Calculated properties

Formula; Space group; Method; Mean interatomic distance between sodium and its 6 nearest neighbouring atoms [Å]; Mean interatomic distance between lithium and its 6 nearest neighbouring atoms [Å]
sodium lithium cadmium iodide (NaLiCdI4); #10; r²SCAN; 3.196; 3.025
Br6I3Li2Na; #12; GGA-PBEsol; 2.981; 2.739